G0W0 with spin-orbit coupling run on TlIn₅Se₇ in P2₁/m finished: calculated band gap = 0.95 eV
DFT (r2SCAN) run on NaHg₃ in P6₃/mmc finished: calculated band gap = 0.00 eV